DFT results

At the r²SCAN+rVV10 level, AgGaTe4Zn2 [I-42m] shows a formation energy from the elements of -0.4 eV per atom.
Experimentally, Pr2O3 (Ia-3) has a formation enthalpy of -432.5 kcal/mol, or -3.751 eV/atom (cubic, 298 K). According to r2SCAN, Pr2O3 [Ia-3] has a formation energy from the elements of -3.5 eV per atom.
According to r²SCAN+rVV10, AsIn2Sb [Pna21] has a formation energy from the elements of -0.2 eV per atom.
According to r2SCAN, BeHoSi [P4/nmm] has a formation energy from the elements of -0.5 eV per atom.
At the r2SCAN level, K2S3Sc6Se6 [P2/m] shows a formation energy from the elements of -2.0 eV per atom.
According to r2SCAN, HfSe2Si2Zr [P4mm] has a formation energy from the elements of -1.1 eV per atom.
According to r2SCAN, N2ScTi [R-3m] has a formation energy from the elements of -2.1 eV per atom.
At the r2SCAN level, GdHf7O15F [P1] shows a formation energy from the elements of -3.8 eV per atom.
At the r²SCAN+rVV10 level, GaCr8Te16 [P-4m2] shows a formation energy from the elements of -0.4 eV per atom.
According to r²SCAN+rVV10, Be3CdHgSe5 [Cc] has a formation energy from the elements of -0.7 eV per atom.
At the r2SCAN level, As2HgSn6 [Fd-3m] shows a formation energy from the elements of 0.0 eV per atom.
According to r²SCAN+rVV10, In3SbSe6 [C2/m] has a formation energy from the elements of -0.6 eV per atom.
At the HSE06 level, Ge3Te2O12 [R-3] shows a formation energy from the elements of -1.1 eV per atom.
At the r2SCAN level, Al2SiTi [I-4m2] shows a formation energy from the elements of -0.4 eV per atom.
At the r²SCAN+rVV10 level, In5LiSe8 [P4332] shows a formation energy from the elements of -0.8 eV per atom.
According to r2SCAN, As6InSi18 [P1] has a formation energy from the elements of 0.0 eV per atom.
According to r2SCAN, Fe3Sn [Pm-3m] has a formation energy from the elements of 0.1 eV per atom.
At the r2SCAN level, Mg7VO8 [Fm-3m] shows a formation energy from the elements of -2.9 eV per atom.
At the r2SCAN level, MnAl7Nb8O31F [Cm] shows a formation energy from the elements of -3.0 eV per atom.
According to r²SCAN+rVV10, Cl4CuRe [P63/mmc] has a formation energy from the elements of -0.8 eV per atom.
According to r2SCAN, CsIr4Si4Y [P4/mmm] has a formation energy from the elements of -0.8 eV per atom.
According to r2SCAN, MnFeGe [Pnma] has a formation energy from the elements of -0.2 eV per atom.
According to r2SCAN, Zr3Rh2CuSn3 [Imm2] has a formation energy from the elements of -0.7 eV per atom.
At the r²SCAN+rVV10 level, K7S18Sc15 [P-3] shows a formation energy from the elements of -1.9 eV per atom.